Computed values

1. α-Al<sub>2</sub>O<sub>3</sub> [R-3c], complex of a carbon dopant on an aluminum site and a germanium dopant on an aluminum site (C<sub>Al</sub>–Ge<sub>Al</sub>), in its lowest form at each charge: HSE (remark: not checked against measurements) relaxation volume (charge 0) 1.4 Å³, slope of the formation energy with tensile biaxial strain in the (001) plane (charge 0) 30 meV/%, slope of the formation energy with tensile strain under uniaxial stress along [100] (charge 0) 10 meV/%
2. wurtzite AlN [P6<sub>3</sub>mc], complex of a hafnium dopant on an aluminum site and a titanium dopant on an aluminum site (Hf<sub>Al</sub>–Ti<sub>Al</sub>), in its lowest form at each charge: r²SCAN (remark: the spin is unsure; not checked against measurements) relaxation volume (charge -1, Fermi level at the valence band top) 15.9 Å³, relaxation volume (charge -1, Fermi level at the conduction band bottom) 9.2 Å³, slope of the formation energy with tensile biaxial strain in the (001) plane (charge -1, Fermi level at the valence band top) -433 meV/%, slope of the formation energy with tensile strain under uniaxial stress along [100] (charge -1, Fermi level at the valence band top, minimum over orientations) -180 meV/%, slope of the formation energy with tensile strain under uniaxial stress along [100] (charge -1, Fermi level at the valence band top, maximum over orientations) -113 meV/%
3. cubic InP [F-43m], iridium dopant on an indium site (Ir<sub>In</sub>), in its lowest form at each charge: r²SCAN (remark: the spin is unsure) relaxation volume (charge -1, Fermi level at the valence band top) -15.2 Å³, relaxation volume (charge -1, Fermi level at the conduction band bottom) -28.8 Å³, slope of the formation energy with tensile biaxial strain in the (001) plane (charge -1, Fermi level at the valence band top) 59 meV/%, slope of the formation energy with tensile strain under uniaxial stress along [110] (charge -1, Fermi level at the valence band top) 29 meV/%
4. TiSi [Pnma], interstitial helium diffusion, at the highest saddle for diffusion along [010], He next to 2 Ti and 2 Si: r²SCAN (remark: rough, from a coarse k-mesh) relaxation volume 7.7 Å³
5. rock-salt MgO, complex of a scandium dopant on a magnesium site and a magnesium-site vacancy (Sc<sub>Mg</sub>–V<sub>Mg</sub>), in its lowest form at each charge: r²SCAN (remark: not checked against measurements) relaxation volume (charge +1, Fermi level at the valence band top) 4.4 Å³, relaxation volume (charge +1, Fermi level at the conduction band bottom) 14.2 Å³
6. zinc-blende GaAs [F-43m], silver interstitial (Ag<sub>i</sub>), in its lowest form at each charge: DD-r2SCAN relaxation volume (charge +1, Fermi level at the valence band top) 17.8 Å³, relaxation volume (charge +1, Fermi level at the conduction band bottom) 36.1 Å³, slope of the formation energy with tensile biaxial strain in the (001) plane (charge +1, Fermi level at the valence band top) -95 meV/%, slope of the formation energy with tensile strain under uniaxial stress along [110] (charge +1, Fermi level at the valence band top) -47 meV/%
7. monoclinic Ga<sub>2</sub>O<sub>3</sub>, complex of an iron dopant on a gallium site and a hafnium dopant on a gallium site (Fe<sub>Ga</sub>–Hf<sub>Ga</sub>), in its lowest form at each charge: HSE (remark: not checked against measurements) relaxation volume (charge +1, Fermi level at the valence band top) 9.7 Å³, relaxation volume (charge +1, Fermi level at the conduction band bottom) 17.1 Å³
8. baddeleyite (ZrO<sub>2</sub>), complex of an yttrium dopant on a zirconium site and a hydrogen interstitial (Y<sub>Zr</sub>–H<sub>i</sub>), in its lowest form at each charge: HSE (remark: the pair may not be bound; not checked against measurements) relaxation volume (charge -2, Fermi level at the valence band top) 11.3 Å³, relaxation volume (charge -2, Fermi level at the conduction band bottom) 12.4 Å³, slope of the formation energy with tensile biaxial strain in the (001) plane (charge -2, Fermi level at the valence band top) -207 meV/%, slope of the formation energy with tensile strain under uniaxial stress along [100] (charge -2, Fermi level at the valence band top) -152 meV/%
9. rhombohedral LaAlO3 [R-3c], interstitial K, in the lowest form on its migration path: r²SCAN (remark: rough, as the host's stress is far from linear; a rival form or path lies close; not checked against measurements) relaxation volume (charge +1, Fermi level at the valence band top) 26.6 Å³, relaxation volume (charge +1, Fermi level at the conduction band bottom) 25.6 Å³
10. monoclinic HfO2 [P21/c], Mg on Hf's site next to Ti on Hf's site, in its lowest form at each charge: DD-r2SCAN (remark: the pair may not be bound; not checked against measurements) relaxation volume (charge -3, Fermi level at the valence band top) 4.0 Å³, relaxation volume (charge -3, Fermi level at the conduction band bottom) 0.3 Å³
11. 4H-SiC [P63mc], Mg on Si's site next to Sc on Si's site, in its lowest form at each charge: r²SCAN (remark: the spin is unsure; not checked against measurements) relaxation volume (charge 0) 16.7 Å³, slope of the formation energy with tensile biaxial strain in the (001) plane (charge 0) -474 meV/%, slope of the formation energy with tensile strain under uniaxial stress along [100] (charge 0, minimum over orientations) -190 meV/%, slope of the formation energy with tensile strain under uniaxial stress along [100] (charge 0, maximum over orientations) -188 meV/%
12. Al<sub>2</sub>Ti [Cmmm], Cl at a vacancy of Ti near Ti on Al's site, replacing one 4j Al atom, with the a axis shorter than b: r²SCAN relaxation volume (216-site supercell) 9.1 Å³, distance from the defect atom to the nearest Ti atom 2.36 Å, Bader charge of the Cl defect atom -1.07 e